DFT results

crystal	system	method	remark	energy of the transition state relative to the gas-phase reactant [eV]
bond scission HCOOH(a) → HCOO(a) + H(a) on Ru(10$\bar{1}$5) with an ethylbenzene adlayer of 1.8 molecules/nm²	1.69 nm² cell, PhEt: ethylbenzene	optB88-vdW//rev-vdW-DF2	the same calculation in rev-vdW-DF2 missed its lab check on clean surfaces' barriers; any barrier to entering the layer is left out	-0.68
the reaction AlH3(N(CH3)3)* → AlH3* + N(CH3)3* on Mo(110) precovered with 2.3 (Cp) per nm²	1.75 nm² cell	rev-vdW-DF2	this method missed its lab check on clean surfaces' barriers	-2.29